1. AlRhH6 [R-3m]: RPA@r2SCAN formation energy 0.35 eV/atom
2. Sc2FeC2 [C2/m]: PET-OMat-S (machine-learned potential) formation energy -0.45 eV/atom
3. PN2F5 [P1]: r2SCAN+D3(BJ) formation energy -2.08 eV/atom
4. TiRhAgSn [F-43m]: LAK formation energy -0.24 eV/atom
5. BaCa3Pd6Cu2 [R3m]: HSE formation energy -0.66 eV/atom
6. Mn2Rh5Cu [I4/mmm]: PET-OMat-S (machine-learned potential) (remark: not the ground state) formation energy -0.09 eV/atom
7. Pt3AgSi6 [R-3m]: GGA-PBEsol formation energy -0.42 eV/atom
8. TiPtNiGa [F-43m]: r²SCAN formation energy -0.71 eV/atom
9. In2Se [C2/m]: r²SCAN (remark: doubtful: it includes the strain energy of another functional's geometry) formation energy -0.37 eV/atom
10. In2Si [Fm-3m]: SCAN formation energy 0.26 eV/atom
11. HoCo3B2 [P6/mmm]: GGA-PBEsol formation energy -0.53 eV/atom
12. BaAu5 [P6/mmm]: GGA-PBEsol formation energy -0.29 eV/atom